* Ca2Lu2Sn2O in I4/mmm: DFT (r2SCAN) wavelength (dip in reflectance) 660 nm, reflectance (dip in reflectance) 36 %
* Sr2N in R-3m: r²SCAN+rVV10 reflectance (450 nm) 27 %, reflectance (550 nm) 21 %, reflectance (633 nm) 21 %, reflectance (650 nm) 21 %
* CaPd12Sn3 in P4/mmm: DFT (r2SCAN) interband ε2 (0.5 eV) 40, interband ε2 (0.75 eV) 37, interband ε2 (1 eV) 62, interband ε2 (1.25 eV) 46, interband ε2 (1.5 eV) 41, interband ε2 (2 eV) 28
* Y2ScZr in P4mm: DFT (r2SCAN) nearest neighbours (Sc–Zr) 3.18 Å, nearest neighbours (Y–Zr) 3.39 Å, nearest neighbours (Y–Y) 3.40 Å
* KEr(SO4)2 in P21/c: DFT (r2SCAN) field gradient Vzz (K) -2.55 ×10²¹ V/m², field gradient's asymmetry (K) 0.48, quadrupole coupling size (K) 3.72 MHz, highest NQR line (K) 1.93 MHz
* CsNaZnBr4 in P21/m: r²SCAN+rVV10 shifted to the HSE06 gap onset of direct absorption at 1 per μm 5.02 eV, calculated onset above band gap 0.08 eV, onset of direct absorption at 10 per μm 5.81 eV, direct absorption at 589 nm 0.00 per μm, efficiency of an ideal solar cell 0.5 μm thick by direct absorption 0.0 %
* LaMg2Au4Al in R-3m: DFT (r2SCAN) wavelength (dip in reflectance) 540 nm, reflectance (dip in reflectance) 62 %
* Rb2PoSe4 in C2/m: r²SCAN+rVV10 mean Bader basin volume (Rb) 27.4 Å³, mean Bader basin volume (Po) 36.7 Å³, mean Bader basin volume (Se) 34.0 Å³
* Ca3OSe2 in C2/c: DFT (r2SCAN) elastic constant (C44) 35.7 GPa, elastic constant (C55) 30.6 GPa, elastic constant (C66) 23.9 GPa, elastic constant (C15) -6.7 GPa, elastic constant (C25) -1.3 GPa, elastic constant (C35) 2.1 GPa
* Hf2CrRh in P4/mmm: DFT (r2SCAN) sizes of spin moments (with spin-orbit coupling, Hf) 0.17 μB, sizes of spin moments (with spin-orbit coupling, Cr) 1.69 μB, net spin moment (with spin-orbit coupling) 1.07 μB per formula unit
* NbP3O9 in Cc: DFT (r2SCAN) electron density of states mass 9.3 m_e, effective density of conduction states at 300 K 7.1e+20 per cm³, distance to the next conduction band of its spin 0.00 eV, distance to the conduction bottom of the other spin 0.92 eV, hole mass 9.5 m_e, hole density of states mass 4.5 m_e
* Pt3GeSi2 in P21/m: DFT (r2SCAN) states at the Fermi level 0.26 per eV per atom
* Zn in P63/mmc: DFT (r2SCAN) absorption of a small sphere in water (400 to 700 nm) 5.2 μm²/μm³, absorption of a small sphere in water (700 to 1350 nm) 3.7 μm²/μm³
* Ba8As5H in I-4: r²SCAN+rVV10 shifted to the HSE06 gap calculated onset above band gap 0.04 eV, onset of direct absorption at 10 per μm 2.07 eV, direct absorption at 589 nm 12 per μm, efficiency of an ideal solar cell 0.5 μm thick by direct absorption 25.1 %
* PbInClF2 in P21/m: hybrid DFT (HSE06) calculated band gap 3.19 eV
* Ca2ZrSnN4 in P2/m: DFT (r2SCAN) bulk modulus 163 GPa
* Hf3Pt4Zn2 in C2/m: DFT (r2SCAN) resistivity times mean free path along worst axis 23.3 ×10⁻¹⁶ Ω m²
* K3AgMg2Cl9 in C2/m: hybrid DFT (HSE06) calculated least direct gap 0.96 eV
* LiTi2(PO4)3 in R-3c: DFT (r2SCAN) gap slope with pressure 25.6 meV/GPa, calculated gap slope with log volume -2.43 eV, calculated least direct gap slope with log volume -2.33 eV, hydrostatic bulk modulus 95.1 GPa
* Ca4Al6O12(SO4) in I-4: DFT (r2SCAN) field gradient Vzz (Ca) 2.82 ×10²¹ V/m², field gradient's asymmetry (Ca) 0.47, quadrupole coupling size (Ca) 2.78 MHz, highest NQR line (Ca) 0.583 MHz, field gradient Vzz (S) -0.172 ×10²¹ V/m², field gradient's asymmetry (S) 0.00
* Nb6O in C2/m: DFT (r2SCAN) width of hyperbolic range 0.00 eV, mean interband ε2 from 800 to 2500 nm 51
* Ba2Cu3AuSb4 in P-4m2: DFT (r2SCAN) plasma frequency 4.32 eV, rms Fermi velocity 7.14 ×10⁵ m/s, resistivity times mean free path 20.4 ×10⁻¹⁶ Ω m², lowest plasma frequency 2.18 eV, highest plasma frequency 5.06 eV, resistivity times mean free path along best axis 15.3 ×10⁻¹⁶ Ω m²
* PbCl4 in C2/c: r²SCAN+rVV10 mean Bader basin volume (Pb) 21.0 Å³, mean Bader basin volume (Cl) 31.6 Å³
* CaY4Ag5 in P4/mmm: DFT (r2SCAN) states at the Fermi level per eV per atom of its element (Ca 3d) 0.51, states at the Fermi level per eV per atom of its element (Y 4d) 0.85, states at the Fermi level per eV per atom of its element (Ag 4d) 0.053
* Rh3Si in Pnma: DFT (r2SCAN) mean Bader basin volume (Rh) 14.7 Å³, mean Bader basin volume (Si) 9.2 Å³
* Y2Cu2Al in P4/mbm: DFT (r2SCAN) resistivity times mean free path along worst axis 16.4 ×10⁻¹⁶ Ω m²
* Ga2AmSe4 in Cccm: hybrid DFT (HSE06) calculated band gap 1.22 eV
* Rb2CoCl5 in P2/m: r²SCAN+U+rVV10 electrons per atom (filled shells, Rb 4p) 6.0, band centre from the valence band top (filled shells, Rb 4p) -8.85 eV, electrons per atom (filled shells, Co 3d) 7.2, band centre from the valence band top (filled shells, Co 3d) -3.33 eV, electrons per atom (filled shells, Cl 3p) 5.6, band centre from the valence band top (filled shells, Cl 3p) -1.63 eV
* Nb5W2 in I4/mmm: DFT (r2SCAN) nearest neighbours (W–W) 2.76 Å, nearest neighbours (Nb–W) 2.81 Å, nearest neighbours (Nb–Nb) 2.84 Å
* La10US16 in P-4: DFT (r2SCAN) states at Fermi level with spin-orbit coupling 0.33 per eV per atom
* ZrIr5Al4 in P4/mmm: DFT (r2SCAN) states at the Fermi level 0.21 per eV per atom
* Ca2NiPd3As4 in P-4m2: DFT (r2SCAN) formation energy -0.73 eV/atom